| crystal | space group | method | remark | result |
|---|---|---|---|---|
| SrPd5(0001) deposited on SrIn2P2(0001) | - | r2SCAN+rVV10 | - | shortest interfacial contact distance 2.31 Å; interface dipole potential step ΔV 0.589 eV |
| Sc2Ti4O9 | #165 | r²SCAN | the magnetic order is undecided | largest atom-resolved magnetic moment 0.62 μB; saturation magnetization 0.15 T; Fermi-level spin polarization magnitude 82 % |
| V3Sn(111) deposited on YGa2(0001) | - | r2SCAN+rVV10 | - | ideal work of separation (W_sep) 3.90 J m⁻²; shortest interfacial contact distance 2.62 Å; work function difference (V3Sn minus YGa2) -0.346 eV |
| I41/amd LuVO4(100) on I41/amd YVO4(100) | - | r2SCAN+rVV10 | - | ideal work of separation (W_sep) 1.68 J m⁻²; shortest interfacial contact distance 2.22 Å; interface dipole potential step ΔV 0.143 eV |
| RhSi(100) deposited on monoclinic HfO2(11-1) | - | r2SCAN+rVV10 | this method failed a lab check: work of separation | ideal work of separation (W_sep) 1.17 J m⁻² |
| Sn(110) deposited on ScNi2(111) | - | r2SCAN+rVV10 | - | ideal work of separation (W_sep) 2.74 J m⁻²; shortest interfacial contact distance 2.42 Å; work function difference (Sn minus ScNi2) 0.763 eV |
| TaGe2(10-10) deposited on ScF3(110) | - | r2SCAN+rVV10 | - | shortest interfacial contact distance 2.09 Å; interface dipole potential step ΔV -1.98 eV |
| monolayer WSi2N4 on TiS2 | - | r2SCAN+rVV10 with HSE06 band edges | this method failed a lab check: a barrier's change between two contacts, against spectra | Schottky barrier height for electrons 2.35 eV; Schottky barrier height for holes 0.347 eV |
| PbGa2O4 (100) | #40 | r²SCAN | - | specific surface energy 0.84 J m⁻² |
| GeSe(100) deposited on TiS3(001) | - | r2SCAN+rVV10 | - | ideal work of separation (W_sep) 0.352 J m⁻²; shortest interfacial contact distance 3.30 Å; interface dipole potential step ΔV -0.324 eV |
| Pd(111) deposited on cubic perovskite-type KTaO3(110) | - | r2SCAN+rVV10 | this method failed a lab check: a work of adhesion's change between two substrates | separation work 0.900 J m⁻²; interfacial work of adhesion (bounded above by 2γ of the metal) 0.897 J m⁻²; equilibrium wetting angle θ_eq 122 deg |
| Pnma Ca3AsN(110) on I41/amd ZrSiO4(100) | - | r2SCAN+rVV10 with HSE06 band edges | - | valence band offset E_v(Ca3AsN) − E_v(ZrSiO4) 5.23 eV; conduction band offset E_c(Ca3AsN) − E_c(ZrSiO4) 0.369 eV |